Calculated properties

hybrid DFT (HSE06) gives a (100) surface slab of Cr₄Ru (roughly 10 Å in thickness, a {210} face of the cubic parent, outermost chromium substituted with tungsten) a calculated VBM–CBM gap of 0.00 eV.
DFT (r2SCAN) gives a 2D form of rhombohedral cadmium dichloride [R3̄m, #166] (2-layer-thick film) an IP of 8.35 eV.
DFT-PBEsol predicts that a neutral lead vacancy in hexagonal Y₅NiPb₃ [P6₃/mcm, #193] (36-atom supercell, referenced to the pure elements) has a formation energy of 2.82 eV.
DFT-PBEsol predicts that neutral interstitial cadmium in monoclinic ordered Mg₀.₅Cd₀.₂₅Zn₀.₂₅Se [Cm, #8] (32-atom supercell, referenced to the pure elements) has a formation energy of 2.02 eV.
evGW0@r2SCAN predicts that Hf3Zr3S2Se10 [Cm] has a calculated VBM–CBM gap of 1.22 eV.
r2SCAN+D3(BJ) predicts that a silicon-on-nitrogen substitution (6-fold site) in wurtsalt ZnZrN₂ [P3m1, #156] (1/18 substitution) (remark: doubtful) has a calculated max. energy gap near E_F of 0.830 eV.
HISS gives the (11-20) surface of RuCo3 [P-6m2] (7.7 Å film) (remark: doubtful) a work function Φ of 4.20 eV.
SG4 predicts that Zr5C4N [Immm] (remark: doubtful: it includes the strain energy of another functional's geometry) has a ΔH_f of -1.14 eV atom⁻¹.
vdW-DF3-opt2 predicts that a (100) surface slab of Zn₂Ge₃O₈ (~10 Å thick, indexed on the ordered crystal's axes) has an electron affinity (EA) of 4.35 eV.
DFT-PBEsol gives the (100) facet of tetragonal HfTaNb [I4mm, #107] (5.0 Å thick film) a surface energy γ of 2.21 J/m^2.
B1WC gives a germanium-on-gallium substitution (site 4 of 7) in trigonal ordered Ga₀.₈₇₅Al₀.₁₂₅Se₀.₈₇₅S₀.₁₂₅ [P3m1, #156] (1/21 substitution) a max. atomic spin moment m_s of 0.135 μ_B.
DFT (r2SCAN) predicts that the (110) facet of tetragonal FePt₄Pd₄ [I4/mmm, #139] (11.6 Å thick film) has a DOS within ~0.2 eV of E_F of 0.887 states/eV per atom, a spin polarization near the Fermi level of -12.68 % and a max. atomic spin moment m_s of 3.584 μ_B.
PET-OMat-S+D3(BJ) (machine-learned potential) predicts that Sn2PtS6 [R-3] (remark: doubtful: it relaxed to a cell whose proportions differ from the given one's by over 8%) has a single-crystal elastic constant C44 of 14.89 GPa and a Poisson's ratio (Voigt–Reuss–Hill average) of 0.227.
DFT (r2SCAN) gives the (110) facet of cubic CaMgAgGa [F4̄3m, #216] (4.9 Å thick film) a work function Φ of 3.07 eV.
rVV10 gives a chlorine-on-tellurium substitution (site 3 of 3) in monoclinic gallium monotelluride (1/18 substitution) a calculated max. energy gap near E_F of 0.385 eV and a calculated E_LUMO − E_HOMO of 0.000 eV. As measured, undoped GaTe (layered, C2/m) has a band gap of 1.66 eV (300 K).
PET-OMat-S (machine-learned potential) gives the (100) facet of tetragonal GdFe₂B₂ [I4/mmm, #139] (3.6 Å thick film) a surface energy γ of 2.40 J/m^2.
vdW-DF3-opt1 gives orthorhombic Cu₆AlAg [Cmmm, #65] (remark: doubtful: the k-mesh, or the interpolation on it, may be too coarse) a DOS within ~0.4 eV of E_F of 0.276 states/eV per atom.
WC gives an antimony-on-phosphorus substitution in hexagonal ordered Hf₀.₅Zr₀.₅As₀.₅P₀.₅ [P6₃mc, #186] (1/8 substitution) a DOS within ~0.4 eV of E_F of 0.299 states/eV per atom.
PET-OMat-S (machine-learned potential) gives the (101̄0) facet of rhombohedral Sc₄Ni₂ZnGa [R3̄m, #166] (6.6 Å thick film) a surface energy γ of 1.32 J/m^2.
HSE06+D3(BJ) predicts that AgTeO3 [C2/m] has a calculated VBM–CBM gap of 0.00 eV.
hybrid DFT (HSE06) predicts that tetragonal Mg₂LaInSi [I4mm, #107] has a DOS within ~0.2 eV of E_F of 0.452 states/eV per atom.
HSEsol predicts that the (112̄0) facet of trigonal AlSiCN [P3m1, #156] (9.3 Å thick film) (remark: doubtful: it includes the strain energy of another functional's geometry) has a surface energy γ of 2.77 J/m^2.
optB88-vdW gives a 2D form of monoclinic Zr₂TiS₄Se₂ [Cm, #8] (layer number N = 1) a calculated minimum direct energy gap of 0.624 eV.
DFT-PBEsol gives a (0001) surface slab of Fe₇Ni₂ (roughly 7 Å in thickness, a {111} face of the cubic parent, outermost iron substituted with manganese) an average nearest-neighbor distance of 2.364 Å, a height difference Δz between the highest and lowest atoms of 6.578 Å and a shortest interatomic distance between a substituted site and the remainder of the film of 2.523 Å.